Simulation summary

DFT (r2SCAN) run on BaOsBiO6 (space group P312), neutral Cu interstitial, 27-atom cell, from the pure elements (remark: doubtful) finished: formation energy = 1.61 eV
PET-MAD-S 1.6 (machine-learned potential) run on Au4In2Sb (space group P21/m), neutral In vacancy defect (6-fold site), 28-atom cell, from the pure elements finished: formation energy = 0.92 eV
DFT (r2SCAN) run on SiP2O7 (space group P21/c), neutral O vacancy defect (site 2 of 4), 40-atom cell, from the pure elements finished: formation energy = 4.77 eV
hybrid DFT (HSE06) run on Sc4Pt2PdAg (space group R-3m), neutral Sc-on-Pt antisite, 32-atom cell, from the pure elements (remark: doubtful: it includes the strain energy of another functional's geometry) finished: formation energy = 3.78 eV